DFT results

Q: What does DFT (r2SCAN) give for Na3BiO4 in P2/c?
A: The density is 5.48 g cm⁻³, the energy above the lowest-energy combination of other phases is -74 meV atom⁻¹ and the cohesive energy per atom is 3.64 eV per atom.

Q: What does r2SCAN+rVV10, at 0 K, by one route give for Sb<sub>2</sub>S<sub>6</sub>O<sub>21</sub> in P-1?
A: The spontaneous polarization P<sub>s</sub> is 0.0 μC/cm².

Task: estimate the DFT (r2SCAN) result for Fe<sub>2</sub>InO<sub>4</sub> in C2/m.
Answer: mean atomic volume 11.8 Å^3/atom

Task: estimate the r2SCAN+rVV10 result for HgTaS<sub>2</sub> in P6<sub>3</sub>/mmc.
Answer: lowest principal plasma energy 1.72 eV, solar absorptance α<sub>s</sub> (flat surface) 59 %, −Re(ε)/Im(ε) at a wavelength of 633 nm 0.00 and reflectivity R(λ = 633 nm) 26 %

Task: estimate the DFT (r2SCAN) result for K3NbO4 in Pmn21.
Answer: hydrostatic piezoelectric strain constant 11.8 pC/N, lowest principal piezoelectric d coefficient (E ∥ polar axis) -20.5 pC/N, maximum shear-mode piezoelectric charge coefficient 56.1 pC/N and k²_max (thickness-shear mode) 29.5 %

Q: What does DFT (r2SCAN) give for LaLuSe<sub>3</sub> in Pnma?
A: The enthalpy of formation is -2.23 eV per atom.

Task: estimate the r2SCAN, of the electrons alone, at long wavelengths result for Li<sub>2</sub>MgI<sub>4</sub> in I-42m.
Answer: optical birefringence 0.003 and n 1.793

Task: estimate the DFT (r2SCAN) result for ZrOSe in P2<sub>1</sub>3.
Answer: mean atomic volume 16.6 Å^3/atom

Task: estimate the DFT (r2SCAN) result for LaTaN2Se in P4mm.
Answer: mean atomic volume 19.0 Å^3/atom

Task: estimate the r2SCAN+rVV10 result for Zr<sub>2</sub>CBi<sub>2</sub> in R-3m.
Answer: calculated bandgap energy 0.00 eV

Q: What does DFT (r2SCAN) give for Ba<sub>2</sub>RuH<sub>4</sub> in I4/mmm (spin-unpolarized)?
A: The density is 4.83 g cm⁻³, the cohesive energy per atom is 3.26 eV per atom and the density of states at the Fermi level is 0.234 per eV per atom.

Q: What does r2SCAN, static, by perturbation theory give for Cs<sub>3</sub>Nb(O<sub>2</sub>)<sub>4</sub> in I-42m?
A: The powder-averaged static SHG coefficient is 1.00 pm/V and the largest static nonlinear optical coefficient d for parallel polarisations is 1.37 pm/V.